Computed values

r2SCAN+rVV10 run on Ti3O4 (space group Pm-3m) finished: net magnetic moment μ = 0.00 μB per atom
r2SCAN run on Li3LaN2 (space group P-3m1) finished: bulk modulus K = 100 GPa
r2SCAN run on potassium wolframate (space group C2/m) finished: formation energy = -2.37 eV/atom; vs experiment: formation enthalpy = -1581.6 kJ/mol (monoclinic, 298 K)
an optimally tuned hybrid (PBE-based) run on Tl2TiO3 (space group Pnma) finished: tuned short-range Hartree–Fock exchange fraction = 19.0 %, Wannier function spread (tuning orbital) = 1.70 Å²
r2SCAN+rVV10 run on ordered MgIn0.5Ga0.5I3 (space group P21/m) finished: volume = 34.8 Å^3/atom
r2SCAN run on trisodium vanadate (space group I-42m) finished: D_calc = 2.59 g/cm^3, E_coh = 4.73 eV/atom; vs experiment: Na3VO4 (cubic): density = 2.722 g/cm³
r2SCANh run on tristrontium tungstate (space group R-3) finished: calculated electronic band gap = 4.55 eV
r2SCAN run on Zn15Hf16RuO48 (space group P1), (001) surface finished: E_surf = 1.56 J m-2
r2SCAN run on MnGaGe (space group P4/nmm), (111) slab finished: E_vac − EF = 4.31 eV
r2SCAN+rVV10 run on MnIn17Ga18As35S (space group Pm) finished: D_calc = 5.45 g/cm^3, energy above the convex hull of competing phases = 37 meV/atom, E_coh = 3.35 eV/atom, density of states at the Fermi level = 0.00 per eV per atom
r2SCAN run on Bi6CdO4(PO4)4 (space group P-1) finished: bulk modulus K = 69 GPa
r2SCAN+rVV10 run on WTe4O5F20 (space group P-1) finished: bulk modulus K = 15 GPa
r2SCAN+rVV10 run on InZrTe2 (space group R-3m) finished: bulk modulus K = 39 GPa
PBEsol run on Sc6HfZr2 (space group Amm2), (106) slab finished: E_surf = 1.51 J m-2
HSE06 run on NaSrLaW3O12 (space group I-4) finished: calculated electronic band gap = 4.50 eV
r2SCAN+rVV10 run on Ti4S5 (space group P63/mmc) finished: calculated electronic band gap = 0.00 eV
r2SCAN run on ScIn2O2 (space group R-3m) finished: formation energy = -2.03 eV/atom
r2SCAN run on Pb3UO6 (space group C2/c) finished: elastic shear modulus = 22 GPa, Young modulus = 56 GPa
r2SCAN+U run on ScRhV2O8 (space group Pnnm) finished: formation energy = -2.41 eV/atom
r2SCAN+U run on Ca4Ni3Sc(P2O7)4 (space group P1) finished: D_calc = 3.55 g/cm^3, energy above the convex hull of competing phases = 43 meV/atom
r2SCAN+rVV10 run on tetragonal diarsenic pentoxide finished: net magnetic moment μ = 0.00 μB per atom
r2SCAN run on Mg14Ge17N32 (space group P1) finished: net magnetic moment μ = 0.00 μB per atom
r2SCAN+rVV10 run on NaCl-type tin monotelluride finished: formation energy = -0.28 eV/atom; vs experiment: formation enthalpy = -15.04 kcal/mol
r2SCAN run on LuCuZn2O4 (space group P-3m1) finished: D_calc = 6.91 g/cm^3, energy above the convex hull of competing phases = 27 meV/atom, E_coh = 4.91 eV/atom